Calculated properties

gaseous nBuNH2, name: butylamine / G0W0@ωB97X-D3(BJ)//ωB97X-D3(BJ) (remark: not checked against measurements) / binding energy of occupied level 12 (counted from the highest, with levels of like energy grouped): 20.6 eV / binding energy of occupied level 13 (counted from the highest, with levels of like energy grouped): 23.0 eV / binding energy of occupied level 14 (counted from the highest, with levels of like energy grouped): 25.1 eV / binding energy of occupied level 15 (counted from the highest, with levels of like energy grouped): 27.8 eV
gaseous BH(NMe2)2, name: bis(dimethylamino)borane / G0W0@ωB97X-D3(BJ)//ωB97X-D3(BJ) (remark: not checked against measurements) / binding energy of occupied level 12 (counted from the highest, with levels of like energy grouped): 20.4 eV / binding energy of occupied level 13 (counted from the highest, with levels of like energy grouped): 21.3 eV / binding energy of occupied level 14 (counted from the highest, with levels of like energy grouped): 22.9 eV / binding energy of occupied level 15 (counted from the highest, with levels of like energy grouped): 27.8 eV